| Formula | Space group | System | Functional | Remark | Equilibrium activation energy Q for diffusion via Ti vacancies in the Ti-rich limit, measured from its lowest-energy site [eV] | Equilibrium activation energy for diffusion by the Ti vacancy mechanism, relative to its most stable site (Si-rich limit) [eV] |
|---|---|---|---|---|---|---|
| hexagonal Ti5Si3 (pentatitanium trisilicide) | P6_3/mcm | dissolved Pt, chemical potentials bounded by the elemental phases or spontaneous vacancy formation, competing compounds not considered | PBEsol on r2SCAN geometries | the same calculation in r2SCAN missed its lab check; a lower electronic state may exist; this route is in doubt | 7.20 | 3.95 |